AlN(0001) with 75% of the top-layer Al atoms terminated by OH and 25% by H2O, etch step *Al + *OH + HCl(g) + H2O(g) → *Al-Cl + H2O(g) + H2O(g) (HCl turning OH into H2O, with H2O as the proton's relay), 1.00 nm² supercell by RPBE//r2SCAN+rVV10 (remark: not checked against measurements; a better way to the gas may need less; other bonds change too; the polar slab has an unscreened field; the product has a lower form; the product is barely a minimum; the surface is metastable, as it has a lower form) → energy change on desorption of both gaseous product molecules 1.55 eV
hydroxylated monoclinic ZrO2(-111), with 2.3 terminal OH, 2.3 bridging OH and 2.3 H2O per nm², etch step *Zr + *OH + HF(g) + NH3(g) → *Zr-F + H2O(g) + NH3(g) (HF turning OH into H2O, with NH3 as the proton's relay), 1.33 nm² cell by r2SCAN+rVV10 (remark: not checked against measurements; a better way to the gas may need less; the product is barely a minimum) → energy change on desorption of both gaseous product molecules 1.86 eV
zinc-blende ZnS (110) carrying a H2S per top Zn, a third of them as dissociated SH and H, etch step *Zn + *SH + HCl(g) + H2O(g) → *Zn-Cl + H2O(g) + H2S(g) (HCl turning SH into H2S, with H2O as the proton's relay), surface unit cell of 1.22 nm² by ωB97M-V//r2SCAN+rVV10 (remark: not checked against measurements; includes a rearrangement after desorption; the reference surface relaxed to a lower form) → energy required to desorb both product molecules into the gas phase -0.12 eV
GaN(10-10) with all top-layer Ga and N atoms singly terminated by NH2 and H, respectively, etch step *Ga + *NH2 + HF(g) + H2O(g) → *Ga-F + H2O(g) + NH3(g) (HF turning NH2 into NH3, with H2O as the proton's relay), 0.99 nm² supercell by rev-vdW-DF2//r2SCAN+rVV10 (remark: not checked against measurements; a better way to the gas may need less) → energy change on desorption of both gaseous product molecules 0.43 eV